Computed values

Task: estimate the MS0 result for SrAg4Zn (P3m1).
Answer: density of states within about 0.4 eV of the Fermi energy 0.388 states/eV per atom

Task: estimate the DFT (PBEsol) result for Ca3Mg7In4 (P-1).
Answer: density of states within about 0.4 eV of the Fermi energy 0.477 states/eV per atom